Within transition-state theory on optB88-vdW//r²SCAN+rVV10, the reaction [C4H9S]* + HfCl4 → Cl* + [C4H9S]HfCl3* at a full inhibitor layer of butanethiol (bound by BuSH + OH* → C4H9S* + H2O; 3.8 per nm²) on hydroxylated (-111) surface of monoclinic HfO2 with terminal and bridging OH coverages of 2.3 and 2.3 nm⁻², respectively (1.31 nm² surface unit cell, gas-phase pressure of 10 Pa) (remark: not checked against measurements; from a constrained structure, not a true saddle; in the adsorbed product the ligand only bridges to the surface; the product can fall back, so it assumes a further step that takes 1 s; the top may be a constrained point on the way into the layer; the top of the way in, as none of the reaction's own was located; with estimated vibrations) is found to have a common logarithm of the net per-site reaction rate in s⁻¹ at 150 °C, competition from other reactions ignored of 2.9, a common logarithm of the net per-site reaction rate in s⁻¹ at 250 °C, competition from other reactions ignored of 0.0 and a common logarithm of the net per-site reaction rate in s⁻¹ at 350 °C, competition from other reactions ignored of -2.3.